{"formula": "clean (100) surface of Si0.5Ge0.5 with a p(2×2) arrangement of buckled dimers", "case": "recoil ejection of Si from the surface, kick 25° from the outward normal at a random open azimuth to the Si atom, which has 3 Si-Ge bonds to the surface and lies 0.88 Å below the highest atom, 1.22 nm² cell at 0 K, one trajectory after a recoil of 6.818 eV", "xc": "r2SCAN molecular dynamics", "maximum attractive force on the departing Si atom [eV/Å]": 2.37, "height of the Si atom above its initial position when the force peaks [Å]": 1.96, "ejection angle from the surface normal as the Si clears the surface [deg]": 48, "kinetic energy of Si parallel to the surface at the moment of escape [eV]": 0.42, "lattice kinetic energy as the departing Si atom clears the slab [eV]": 0.37, "largest displacement of any substrate atom when the silicon atom breaks free of the surface [Å]": 0.51}
{"formula": "H/Si(111) with one H atop every surface Si atom", "case": "recoil ejection of Si from the surface, kick along the outward normal to the Si atom, which has 4 Si-Si bonds to the surface and lies 2.26 Å below the highest atom, 1.15 nm² cell at 0 K, one trajectory after a recoil of 13.28 eV", "xc": "r2SCAN molecular dynamics", "maximum attractive force on the departing Si atom [eV/Å]": 3.49, "height of the Si atom above its initial position when the force peaks [Å]": 0.63, "ejection angle from the surface normal as the Si clears the surface [deg]": 8, "kinetic energy of Si parallel to the surface at the moment of escape [eV]": 0.01, "lattice kinetic energy as the departing Si atom clears the slab [eV]": 1.15, "largest displacement of any substrate atom when the silicon atom breaks free of the surface [Å]": 1.48}